First-principles data

Task: estimate the LDA result for AgHg2ScSe3S [Cm].
Answer: ΔHf -0.63 eV per atom

Q: What does GAM give for In2Al2PSb3 [P-4m2]?
A: The ΔHf is 0.19 eV per atom.

Task: estimate the PET-OMAD-S (machine-learned potential) result for In5Ga3As8 [R3m].
Answer: ΔHf -0.22 eV per atom

Task: estimate the HSE06 result for VPt4 [I4/m].
Answer: ΔHf -0.42 eV per atom

Task: estimate the MS-PBEl result for MgHfAuZn [F-43m].
Answer: ΔHf -0.45 eV per atom

Q: What does r2SCAN give for CsLiCdSe2 [I-4m2]?
A: The ΔHf is -1.25 eV per atom.

Task: estimate the r2SCAN result for Eu2Ag2Al [Immm].
Answer: ΔHf -0.34 eV per atom

Q: What does RPA@r2SCAN give for BaPtH2 [R-3m]?
A: The ΔHf is -0.63 eV per atom.

Task: estimate the RPA@r2SCAN result for KGaSi [P-6m2].
Answer: ΔHf -0.14 eV per atom

Task: estimate the PBEsol result for CuAg2In [I4/mmm].
Answer: ΔHf 0.01 eV per atom

Task: estimate the LDA result for MgB2Se2S2 [Cm].
Answer: ΔHf -0.55 eV per atom

Q: What does PBEsol+D3 give for Sr2SnBi2 [Cmc21] (remark: doubtful: it includes the strain energy of another functional's geometry)?
A: The ΔHf is -0.68 eV per atom.

Q: What does r2SCAN+rVV10 give for ordered Ga0.2In0.8N [I-4m2]?
A: The ΔHf is -0.22 eV per atom.

Q: What does r2SCAN give for Ba2SrIn4O9 [R32]?
A: The ΔHf is -2.22 eV per atom.

Task: estimate the r2SCAN result for Hf4ZrCu [P4/mmm].
Answer: ΔHf -0.03 eV per atom

Task: estimate the RPA@r2SCAN result for NaBO2 [C2/c].
Answer: ΔHf -2.40 eV per atom
Experimentally, NaBO2 (R-3c) has a formation enthalpy of -977 kJ/mol (298.15 K).

Task: estimate the HSE06 result for MgLaAu2Zn2 [P-3m1] (remark: doubtful: it includes the strain energy of another functional's geometry).
Answer: ΔHf -0.58 eV per atom

Q: What does RPA@r2SCAN give for Rh3Pt [I4/mmm]?
A: The ΔHf is -0.03 eV per atom.

Q: What does r2SCAN give for BaTiRuAs2 [I-4m2]?
A: The ΔHf is -1.00 eV per atom.

Task: estimate the RPA@r2SCAN result for Ga2NP [P-4m2].
Answer: ΔHf -0.38 eV per atom

Task: estimate the RPA@r2SCAN result for Ni2CuAl3 [Cmmm].
Answer: ΔHf -0.50 eV per atom

Q: What does HSE06 give for Li2Sn2Se3 [C2/m]?
A: The ΔHf is -0.80 eV per atom.

Task: estimate the PET-MAD-S 1.6 (machine-learned potential) result for ordered Si1.75Ge1.25P4 [P1].
Answer: ΔHf 0.05 eV per atom

Task: estimate the r2SCAN result for Pb5SnTe6 [C2/m].
Answer: ΔHf -0.47 eV per atom